Computed values

crystal; symmetry; system; method; remark; result
MoF5* + Si* → MoF4* + SiF* on Si-terminated tetragonal MoSi2(112); -; -; optB88-vdW//rev-vdW-DF2; "the same calculation in rev-vdW-DF2 missed its lab check; further bonds break past the saddle"; activation energy Ea (reference: reactants adsorbed separately) 0.57 eV
bare Ru(0001); -; "surface Ru atom (bonded to 9 Ru, and to N of the adsorbate; 0.1 Å above the adsorbate-free surface's top heavy atom; one of 2 alike) beside intact adsorbed Ti(NMe2)4, coverage 0.99 per nm²"; PBEsol ΔSCF on r2SCAN+rVV10 geometries; its lab check passed, but had no case like this; "binding energy of the Ru 3d5/2 photoemission line (zero at the Fermi level, calibrated using one measured line) 279.84 eV; Ru 3d5/2 CLS relative to the substrate component -0.15 eV"
gas-phase reaction BiH2(NiPr2) → BiH2(NHiPr) + propene; -; -; ωB97M(2)//PBE0-D3(BJ); not checked against measurements; one-step enthalpy of the transition state relative to the reactants at 298 K 253.1 kJ/mol
amorphous SiO2 with a methylated surface, used as a model of SiOCH, having 2.8 Si-CH3 and 1.4 OH per square nanometer; -; reaction O-H* + MoF6 → O-MoF5* + HF, A = 1.45 nm² per cell; r2SCAN+rVV10; "one patch of a glass that a learned potential made; the slab may have a lower form"; "qB(reacting O, TS) from Bader charge analysis -1.38 e; qB(reacting H, TS) from Bader charge analysis 0.70 e; qB(reacting Mo, TS) from Bader charge analysis 3.17 e; qB(reacting F, TS) from Bader charge analysis -0.68 e"
HfO2; Pca21; Si on Hf's site, charge +1, spin 1/2, about C1 symmetry, nucleus: O with 3 Hf at 2.00 to 2.22 Å, 2.84 Å from the atom with the most spin; PBEsol on HSE06 geometries; the electron may be partly the host's own; "isotropic hyperfine interaction with the oxygen-17 nucleus -4.05 MHz; ¹⁷O dipolar hyperfine coupling T (A∥ = a_iso + 2T) -6.91 MHz; CQ(¹⁷O) 1.57 MHz; spin density integrated over the atom's Voronoi cell 0.043 electrons"
O at an interstitial site in low-density amorphous InGaZnO4, ρ = 4.75 g cm⁻³; -; at a site where it rests at charge 0 as a peroxide ion, with O bonded to Zn at 1.95 Å, In at 2.15 Å, and O bonded to Zn at 2.12 Å, In at 2.29 Å, In at 2.31 Å; HISS; "a learned potential made the glass; not checked against measurements, and a related check on crystals missed; one site in one model"; "charge-state transition level (0/−2) under the CBM 1.35 eV; charge-state transition level (0/−2) referenced to the VBM 2.20 eV"
Ti(CH3CH(CH3)O) adsorbed on N/Ti-terminated TiN(100); -; -; rev-vdW-DF2; -; "nearest surface N distance from adsorbate Ti 1.87 Å; shortest Ti(adsorbate)–Ti(surface) bond length 2.79 Å; nearest surface Ti distance from adsorbate O 2.19 Å; d(C–C) in the adsorbate 1.52 Å; intramolecular Ti–O bond length of the adsorbed species 1.91 Å; intramolecular C–O bond length of the adsorbed species 1.43 Å"
HfNiGe; Pnma; DFT-r2SCAN optimised structure, b0 < a0 < c0; HSE06; its Fermi surface is small, so slight doping could change this greatly; ⟨vF⟩ 4.34 ×10⁵ m/s
BCl3 on am-Al2O3 with a surface OH concentration of 7.2×10¹⁴ cm⁻²; -; not dissociated, surface concentration 0.90E14 cm-2; r2SCAN+rVV10; "one small patch, and a learned potential made the glass; the surface is metastable, as it has a lower form; a bond of the surface opens"; "substrate deformation energy E_def,sub 0.46 eV; molecular deformation energy on adsorption 1.47 eV; interaction term of the adsorption energy, with adsorbate and surface in their deformed geometries -3.80 eV; nonlocal correlation contribution to the adsorption energy (dispersion) -0.35 eV; adsorption-induced change in zero-point energy 0.03 eV; highest-frequency harmonic mode of the adsorbate 893 cm^-1"
CoSi2 (cobalt disilicide); Fm-3m; Ta in solid solution, rich limits from the elemental reference phases or the onset of spontaneous vacancy formation, neglecting secondary compound phases; r²SCAN; not checked against measurements; "activation energy for interstitial diffusion at equilibrium under Co-rich conditions, referenced to the most stable site 3.33 eV; activation energy for interstitial diffusion at equilibrium under Si-rich conditions, referenced to the most stable site 3.06 eV"
amorphous Si3N4 surface with 4.3 NH2 nm⁻² and 4.3 NH nm⁻²; -; pyridine adsorbed, A = 1.16 nm² per cell; ωB97M-V//r2SCAN+rVV10; "not checked against measurements; one patch of a glass that a learned potential made; the slab has a lower form"; molecular adsorption energy, E(surface + molecule) − E(surface) − E(molecule) -0.72 eV
an isolated pair of neutral Lu and Tl atoms; -; lowest electronic state found, classical scattering by the repulsive part of the potential, by centre-of-mass energy; scalar-relativistic PBE0; not checked against measurements; "cross section for momentum transfer at an energy of 100 eV 5.79 Å²; cross section for momentum transfer at an energy of 300 eV 3.75 Å²; cross section for momentum transfer at an energy of 1000 eV 2.22 Å²; cross section for momentum transfer at an energy of 3000 eV 1.30 Å²"
Pca2₁ ZrO2 with 6.25% Si on the cation sites; -; (111) film, 0% biaxial strain, one Zr30Si2O64 SQS; r2SCAN+rVV10; -; "effective coordination number of Si 4.8; average bond length lav of Si 1.734 Å; effective coordination number of Zr 6.4; average bond length lav of Zr 2.131 Å; effective coordination number of O 3.0; average bond length lav of O 2.083 Å"
La/N co-doped SrTiO3 perovskite (1 La replacing Sr and 1 N replacing O per 4 f.u.); -; most stable configuration found, fully relaxed, P1 symmetry, pseudocubic a ≤ b ≤ c; PBEsol on r2SCAN+rVV10 geometries; not checked against measurements; "site-averaged aa component of the N Born effective charge tensor -2.50 e; mean Born effective charge Z*bb of N -2.44 e; mean N Born charge Z* parallel to the c axis -7.44 e"
thiophene adsorbed on amorphous Si2N2O with 1.7 NH2, 3.4 OH and 3.4 NH per nm²; -; coverage 0.85 per nm², intact; HSE06-D3//r2SCAN+rVV10; "not checked against measurements; one small patch, and a learned potential made the glass; the surface is metastable, as it has a lower form"; electronic adsorption energy ΔE_ads, exothermic negative -0.63 eV
vacancy-compensated Tb-doped Pca2₁ HfO2, Tb on 12.5% of cation sites and vacancies on 3.12% of O sites; -; relaxed lattice parameters and positions (zero stress), one Hf28Tb4O62 SQS, no configurational averaging; LDA; not checked against measurements; tr(ε∞)/3 5.02
hydrogen ingress at the (111) face of rhodium; -; 1.8 H atoms/nm², from the lowest-energy site within 2.15 Å below the surface to the lowest-energy site at a depth of 2.15–4.3 Å; RPBE on rescaled rev-vdW-DF2 geometries; -; effective barrier for the overall process, ZPE not included 0.55 eV
SiC (silicon carbide); P63mc; Ga_Si at a 90° Si-core Shockley partial on the (0001) basal plane, 4H polytype, Burgers vector 1/3⟨1-100⟩, line along ⟨11-20⟩, glide plane (0001), core structure: glide set, with the double-period reconstruction, one defect per 12.3 Å of line; r²SCAN; this method missed its lab check in Si; "segregation energy to the dislocation with EF at VBM + 0.48 eV, sign chosen so that positive means attraction 1.52 eV; segregation energy to the dislocation with EF at VBM + 2.4 eV, sign chosen so that positive means attraction 0.54 eV"
wet chemical oxidation of the Si-Si bond of Si(OH)3-SiH3 (Si cluster model) with aqueous H2O2; -; oxidation via a stepwise pathway, no additional explicit solvent water, etchant at 1 M; r2SCAN-D4/SMD//B3LYP-D4; this method missed its lab check; "ΔG‡(25 °C, largest rise from reactants or any earlier minimum) 112.0 kJ/mol; log10 of the Eyring rate constant per bond (s⁻¹) at 25 °C and 1 M etchant -6.8"
amorphous ternary oxide containing gallium and zinc in a mole ratio of 1 to 2; -; "O atom (bonded to 1 Ga and 3 Zn; 2.29 Å from the defect) at interstitial H (charge -1; as a hydroxyl; nearest metals Zn at 2.4 Å, Ga at 2.5 Å, Zn at 2.5 Å, Zn at 2.5 Å and Ga at 3.0 Å)"; r²SCAN; "not checked against measurements; a learned potential made the glass; metals trap two of the electrons, and in HSE06 such forms are almost never as stable as charge +1; without the cell's charged background, about 0.2 eV higher per unit of positive charge; with the core hole its sign may differ"; "initial-state O 1s core-level shift (CLS) from the mean O binding energy in the defect-free film -0.37 eV; initial-state contribution to the O 1s binding energy shift, referenced to the same atom with no defect present -0.29 eV"
Si(100) 2×1 with both atoms of every dimer bearing one H; -; etch step H2O2(g) → H2O (near the surface, with no covalent bond to it) + O (on the site's own Si and its neighbour Si), with the surface's Si-Si (the named bond) parted (the first reaction of H2O2 near the Si-Si dimer bond of (*Si)2(*SiH)Si(OH)), surface area of 1.18 nm² per cell; HSE06-D3(BJ)//r2SCAN+rVV10; not checked against measurements; "adsorption energy before reaction (negative if bound) -0.37 eV; ΔE_rxn (separated reactants → product) -5.61 eV"
zinc-blende GeSi; F-43m; Au-on-Si substitution, modeled as ordered, charge state q = -1, no phonon scattering by electrons or holes; r2SCAN + T-matrix and Boltzmann transport; "this method missed its lab check on dopants that give free carriers; rough, as its electronic state depends on the k-points; the real, disordered material conducts heat much less well; sensitive to a small gap between the defect's levels"; "kL (300 K, defect conc. 1e17 cm⁻³) 123 W m⁻¹ K⁻¹; lattice thermal conductivity (LTC) with 1 × 10^18 defects/cm^3 at T = 300 K 103 W m⁻¹ K⁻¹; phonon thermal conductivity at 300 K and a defect density of 1 × 10¹⁹ cm⁻³ 65.2 W m⁻¹ K⁻¹; lattice thermal conductivity at 300 K for a defect concentration of 1 × 10²⁰ cm⁻³ 26.4 W m⁻¹ K⁻¹"
BeTe (beryllium telluride); F-43m; four-layer hexagonal inclusion on (111), upper and lower faces combined; r²SCAN; not checked against measurements; "planar fault energy 58.9 mJ/m²; unrelaxed fault energy 63.1 mJ/m²"
wurtzite gallium nitride; -; Mo interstitial, μ_tot(q = +4) = 2 μB, μ_tot(q = +3) = 3 μB, q = +4 in a metastable atomic configuration; HISS; "an unsure charge correction; such values missed their lab check"; full width at half maximum of the emission band at 0 K for electron capture at charge +4 0.49 eV